Calculated properties

| Formula | Space group | Case | Functional | Remark | Result |
|---|---|---|---|---|---|
| Si–N bond scission by N(CH₃)₄⁺/OH⁻ in water for the Si(NHSiH₃)(NH₂)₂-NH₂ cluster model of silicon nitride | - | 3 extra explicit H2O, [preassociated etchant] = 1 M, associative mechanism | PBE0-D3(BJ)/SMD//B3LYP-D4 | this method missed its lab check | relative Gibbs energy of the pre-reactive complex (25 °C, separated reactants as zero) 13.9 kJ mol⁻¹; Gibbs energy of activation Δ‡G for TS1 measured from the isolated reactants (formation of the Si-O bond, 25 °C) 67.5 kJ mol⁻¹; Gibbs free energy of the first intermediate (adduct) relative to the separated reactants at 25 °C 33.8 kJ mol⁻¹; relative Gibbs energy of the adduct INT2 (25 °C, separated reactants as zero) 13.9 kJ mol⁻¹; ΔG(INT3, adduct) vs. separated reactants at 25 °C 19.0 kJ mol⁻¹; G(product complex) − G(separated reactants) at 25 °C -46.1 kJ mol⁻¹ |
| otherwise H-covered Si(110) | - | band of the Ge-Si stretch of SiH3 bonded to Ge (one mode per cell) at the reacting site after the step Si2H6(g) → SiH3* + SiH3* (at two bonded surface atoms (bare Si and bare Ge)), 1.3 nm² cell | r2SCAN+rVV10 | not checked against measurements; the product may have lower forms; less sure, as it couples to atoms that were held | surface-normal component of the infrared intensity per cell 0.0 km/mol |
| Y(C₂H₇O₇P₂)(H₂O)₆²⁺ (aq) | - | square antiprismatic, singlet, ligand bound by 2 phosphoryl O, protonated at alcohol O and phosphoryl O ×3; ligand, in any protonation state: 1-hydroxyethane-1,1-diphosphonate | B3LYP-D4/C-PCM with 12 explicit outer waters | - | average Y–O(phosphoryl) bond length 2.295 Å; mean Y–O(water) bond distance 2.444 Å; number of hydrogen bonds donated to outer-sphere water molecules 13; number of hydrogen bonds accepted from outer-sphere water molecules 7 |
| single Bi adatom on diamond(111) with one H on each top C atom | - | - | r2SCAN+rVV10 | - | minimum adatom–H distance in the ground-state adsorption geometry 3.11 Å; height above the topmost atom of the clean surface at the most stable adsorption site 2.84 Å; Bader charge q in the most favorable site 0.01 e; absolute Hirshfeld spin moment of the adatom at its most stable site 2.79 μ_B |
| Mo substituting for Si at the (114)[1-10] symmetric tilt grain boundary in C11b WSi2 | - | one solute atom per 0.82 nm² | GGA-PBEsol | not checked against measurements; the fracture surfaces are metastable | effect of solute on work of separation, per solute atom, Rice-Wang (positive = cohesion-enhancing, negative = embrittling), ground-state solute site on either fracture surface 0.17 eV |
| β-Si3N4(0001) with 6.0 OH and 6.0 NH per nm² | - | etch step (*N)2(*NH)Si(OH) + HF(g) + NH3(g) → (*N)2SiF(OH)···*NH2 + NH3(g) (HF adding across the Si-N back bond (to *NH), with NH3 as the proton's relay), 1.50 nm² cell | HSE06-D3(BJ)//r2SCAN+rVV10 with a ωB97M-V cluster correction | r2SCAN+rVV10 missed its lab check on barriers; a higher saddle may lie on the way; a lower path may exist; a proton is already shared or passed in the adsorbed state; the saddle covers only a later part of the step; the surface is metastable, as it has a lower form | forward barrier from the adsorbed state 1.50 eV; overall activation energy (maximum energy rise from any state to any later state, desorption included) 1.79 eV |
| low-cristobalite SiO₂(101) (single-silanol coverage: 4.9 nm⁻²) | - | band of the antisymmetric C-H stretch of CH3 bonded to N (the lower in wavenumber of 2 such; 3 modes per cell) at the reacting site after the step Zn-O-H* + Hf(NMe2)4 → Zn-O-Hf(NMe2)3* + HNMe2 (earlier: ZnMe2 binds at O-H and loses Me as CH4, then H2O replaces the grafted group's Me with OH, releasing CH4), cell area 1.6 nm² | GGA-PBEsol | not checked against measurements; the product may have lower forms; rough, from few k-points | in-plane IR intensity per cell (x + y) 140 km/mol |
| normal Si-Si bond with added nitrogen near the Si(001)/SiO₂ interface in model 2 | - | 1.9 angstroms inside the silicon from interface 1 | HSE | one site in one model | total spin magnetization in charge state 0 1 μ_B; shortest bond length of the N atom, to Si, charge state 0 1.711 Å; IAO-based partial atomic charge on N at total charge 0 -1.09 e; maximum Hirshfeld spin moment on a single atom (Si), charge state 0 0.33 μ_B |
| second intermediate (INT2) in Si-N bond cleavage by OH⁻(aq) in silicon nitride represented by the cluster Si(NH₂)₃-NH₂ | - | 1 further explicit water, etchant at 1 mol/L, associative path; at this point: adduct | B3LYP-D4/C-PCM | - | distance between the central Si and the leaving N 1.754 Å; length of the new Si-O bond 1.766 Å; angle between the newly formed bond and the leaving-group bond 91 ° |
| β-carborundum | - | substitutional copper impurity at the carbon site, charge q = 0, 2S = 3 | HSE06 (partly with r2SCAN force constants) + T-matrix | not checked against measurements; leaves out scattering by the defect's spin or reorientation; from a small supercell, whose images affect the defect strongly | ν_res, lowest resonant scattering frequency of phonons, sharp or broad, from phase shifts 4.0 THz |
| regular (non-defect) O atom near the interface of an amorphous SiO₂ overlayer on β-Ga₂O₃(-201) | - | 1.4 Å into the amorphous SiO2 from interface 1, total charge +1, reaction: among the atoms of O-H, a step that breaks Ga-O and O-H and forms O-H | r²SCAN | one path at one site in one model; a more direct path may be much lower; the products have a lower arrangement; only H's modes are counted; not checked against measurements | forward-barrier shift from zero-point motion with hydrogen -0.148 eV; change in forward barrier height due to zero-point energy, deuterated -0.105 eV; zero-point correction to the reverse barrier with hydrogen -0.131 eV; ZPE correction to the reverse activation energy (D) -0.093 eV; ZPE correction to the reaction energy (H) -0.017 eV; zero-point energy contribution to ΔE of reaction, with deuterium -0.012 eV |
| Ir(CH₂CHCH₂)(CO)₃* → Ir(CH₂CHCH)(CO)₃* + H* on Ir(211) precovered with 7.7 CO/nm² | - | surface cell area 1.82 nm² | harmonic transition-state theory on optB88-vdW//rev-vdW-DF2 | the same calculation in rev-vdW-DF2 missed its lab check on clean surfaces' barriers; an adsorbed state may be short-lived; it may split as it lands; only an estimate, as no saddle converged; may be too fast, as any rise to the separated fragments isn't counted | log10(kf/s⁻¹) at 200 °C 3.2; log10(kf/s⁻¹) at 300 °C 5.1; log10(kf/s⁻¹) at 400 °C 6.4 |
| RuSi | Pm-3m | dissolved Cu, rich limits set by the pure elements or spontaneous vacancies, ignoring other compounds | r²SCAN | this method missed its lab check; may not be converged with the cell's size; this route is in doubt | equilibrium activation energy for diffusion by the Si vacancy mechanism, relative to its most stable site (Ru-rich limit) 2.57 eV; activation energy for Si-vacancy-mediated diffusion at equilibrium under Si-rich conditions, referenced to the most stable site 2.84 eV |
| ordered In₀.₅Ga₀.₅As | - | knocked-on arsenic atom, zinc blende with CuAu ordering, recoil atom bonded to 2 Ga and 2 In, 144-atom cell, T = 0 K, recoil along [1 -0.03 0.14], 47° away from the closest nearest-neighbour bond direction, passing 1.8 Å from the Ga atom 4.5 Å ahead, one MD trajectory, recoil energy 11.9 eV | r2SCAN molecular dynamics | - | Ga–In distance of closest approach in the simulation cell 2.59 Å; In–In distance of closest approach in the simulation cell 2.91 Å |
| hydroxylated MgO(111), with 13.1 bridging OH per nm², after replacing 6.6 OH per nm² by F | - | removal of one surface atom as MgF2(g), 0.92 nm² cell | HSE06//r2SCAN+rVV10 | not checked against measurements; an upper bound | ΔE_removal at the most favorable site found, with any ligands drawn from the surface 6.39 eV |
| amorphous phase of In-Ga-Zn-O with 1:1:4 cation stoichiometry | - | O atom (bonded to 1 Ga and 2 Zn at 1.85 to 1.92 Å), defect-free, melt-quenched sample 5 | HSE06 on r2SCAN geometries | such values missed their lab check; a learned potential made the glass | oxygen-17 quadrupolar coupling C_Q 6.11 MHz |
| the reaction CCHCHC* → CHCHC* + C* on Ru(0001) precovered with 9.8 O per nm² | - | 1.02 nm² cell | optB88-vdW//rev-vdW-DF2 | not checked against measurements | reaction energy for separately adsorbed reactants and products 1.49 eV |
| monoclinic HfO2 | P21/c | Ca on Hf's site next to N on O's site, charge -2, spin 1/2, on the O site with 4 Hf at a mean 2.20 Å, about C1 symmetry, nucleus: Ca with 6 O at 2.18 to 2.36 Å and 1 N at 2.48 Å, part of the defect, 2.48 Å from the atom with the most spin | HSE | - | quadrupole coupling constant e²qQ/h of ⁴³Ca 1.78 MHz; ηQ 0.89; local spin population from Voronoi analysis 0.026 electrons; l = 0 projected spin population in the atom's PAW sphere 0.003 electrons; p contribution to the site's PAW-sphere spin magnetisation 0.004 electrons; integrated d spin density inside the atomic PAW sphere 0.013 electrons |
| zinc-blende gallium monoarsenide | - | interstitial arsenic, total magnetic moment 0 μB for q = +1 and 1 μB for q = 0, metastable configuration at q = 0 | DD-r2SCAN + one-dimensional multiphonon theory with HSE06 coupling | one vibration describes it poorly; other routes probably dominate; such values missed their lab check badly, and real capture can be far faster | direct multiphonon electron capture cross-section at room temperature, charge state +1 1.5e-16 cm² |
| H-terminated Si(001)-(2×1) under +3.0% in-plane strain | - | neutral Bi atom on Si's site, 2.51 nm² surface cell | r2SCAN+rVV10 | this method missed its lab check | ΔE(9→top), negative when favorable 0.30 eV; second-layer (first subsurface layer) segregation energy, referenced to the ninth layer, negative if favourable -0.24 eV; segregation energy from the ninth to the third atomic layer (between the dimer rows), negative if favourable -0.27 eV; ΔE(9→3) under a dimer row, negative when favorable 0.12 eV; ΔE(9→4) between dimer rows, negative when favorable -0.16 eV; segregation energy from layer 9 to layer 4 (beneath a dimer row), negative if favorable 0.20 eV |
| SiCl₄ on the (111) surface of nickel | - | - | detailed balance with unit sticking on optB88-vdW//rev-vdW-DF2 | the same calculation in rev-vdW-DF2 missed its lab check on binding energies | log10 of the desorption rate constant in s⁻¹ at 200 °C 10.2; log10 of the desorption rate constant in s⁻¹ at 300 °C 11.0; log10 of the desorption rate constant in s⁻¹ at 400 °C 11.6 |
| ZrB2 | P6/mmm | O trapped at a vacancy of B, O next to 1 B | RPBE on rescaled r2SCAN geometries | not checked against measurements | interstitial O–vacancy binding energy without zero-point correction (positive = attractive) 3.04 eV; Eb(O–vacancy) for interstitial O (positive = bound, incl. r²SCAN ZPE) 3.07 eV |
| bare Re(0001) | - | ordered monolayer of the phosphonic acid C6H7O3P (R-PO(OH)2 → RPO3H* + ½ H2, R = phenyl), 5.08 molecules per nm², 2 per cell | rev-vdW-DF2 | - | average number of bonds formed with the substrate 3 per molecule; average distance from the adsorbate's O to the surface Re atoms it is bonded to 2.26 Å |
| gaseous ZnEt2(OH2) | - | name: aquadiethylzinc | binary-encounter-Bethe (BEB) theory on G0W0 levels//ωB97X-D3(BJ) | not checked against measurements | total electron-impact ionization cross section at 10 eV 0.318 Å²; total electron-impact ionization cross section at 12 eV 0.925 Å²; total electron-impact ionization cross section at 15 eV 2.80 Å²; total electron-impact ionization cross section at 20 eV 6.57 Å²; total electron-impact ionization cross section at 30 eV 12.2 Å²; total electron-impact ionization cross section at 50 eV 16.9 Å² |